{"compound": "Li₆NiO₄", "space_group": "Pmmn", "method": "r2SCAN+U shifted to the HSE06 gap", "refractive index at long wavelengths": 1.71, "electronic permittivity": 2.94, "refractive index at 589 nm": 1.74, "birefringence at long wavelengths": 0.039, "birefringence at 589 nm": 0.044, "Abbe number": 35}
{"compound": "TiPt₆Sb", "space_group": "P4/mmm", "method": "r2SCAN", "remark": "metallic, and in good metals electrons carry most of the heat", "bulk over shear modulus": 4.48, "longitudinal sound speed [km/s]": 4.06, "transverse sound speed [km/s]": 1.68, "mean sound speed [km/s]": 1.91, "Debye temperature [K]": 226, "minimum lattice thermal conductivity [W/(m K)]": 0.65}
{"compound": "Cs₂TlBi₂", "space_group": "C2/c", "method": "r2SCAN+rVV10", "formation energy [eV/atom]": -0.40}
{"compound": "Ba₄Cu₃TiO₉", "space_group": "Pm3̄n", "method": "r2SCAN", "nearest neighbours (Cu–O) [Å]": 1.94, "nearest neighbours (Ti–O) [Å]": 2.00, "nearest neighbours (Ba–O) [Å]": 2.78}
{"compound": "RbAg5S3", "space_group": "P-62c", "method": "r2SCAN", "distance to the next valence band [eV]": 0.00}
{"compound": "Rb₂Au₂NpTe₄", "space_group": "C2/m", "method": "r2SCAN+rVV10", "volume [Å³/atom]": 33.8}
{"compound": "Y₄Al₃Si", "space_group": "Imm2", "method": "r2SCAN", "field gradient Vzz (Si) [×10²¹ V/m²]": -0.68, "field gradient's asymmetry (Si)": 0.38}
{"compound": "tungsten(IV) oxide (WO₂)", "space_group": "Fm3̄m", "method": "r2SCAN+U", "gap slope with pressure [meV/GPa]": -9.6, "calculated gap slope with log volume [eV]": 2.93, "calculated least direct gap slope with log volume [eV]": -3.61, "log moment slope with log volume": 0.11, "hydrostatic bulk modulus [GPa]": 306}
{"compound": "YScPt₂", "space_group": "Amm2", "method": "r2SCAN", "interband ε2 (0.5 eV)": 59, "interband ε2 (0.75 eV)": 39, "interband ε2 (1 eV)": 18, "interband ε2 (1.25 eV)": 17, "interband ε2 (1.5 eV)": 13, "interband ε2 (2 eV)": 18}
{"compound": "LaMg₃Sn₂", "space_group": "C2/m", "method": "r2SCAN", "elastic constant (C11) [GPa]": 66.4, "elastic constant (C12) [GPa]": 36.2, "elastic constant (C13) [GPa]": 37.3, "elastic constant (C22) [GPa]": 95.2, "elastic constant (C23) [GPa]": 34.6, "elastic constant (C33) [GPa]": 76.1}
{"compound": "Ba2La3Si3O12F", "space_group": "P63/m", "method": "r2SCAN", "r2SCAN gap without the coupling [eV]": 5.35}
{"compound": "MgFeGe", "space_group": "Pnma", "method": "r2SCAN", "magnetic moment [μB/atom]": 0.00}